| Compound | Method | Remark | Result |
|---|---|---|---|
| PH adsorbed on the Si-terminated (10-11) surface of hexagonal MoSi2 | rev-vdW-DF2 | - | q_ads (Bader) -0.62 e; adsorption-induced work function change at a coverage of one adsorbate per 1.07 nm² -0.20 eV; highest-frequency harmonic mode of the adsorbate 2228 1/cm |
| cyclo[CH2CH2CH2CH2CH] adsorbed on Rh(111) | rev-vdW-DF2 | some starts fell apart, so it may be short-lived | q_ads (Bader) -0.02 e; adsorption-induced work function change at a coverage of one adsorbate per 1.01 nm² -0.85 eV; highest-frequency harmonic mode of the adsorbate 2995 1/cm |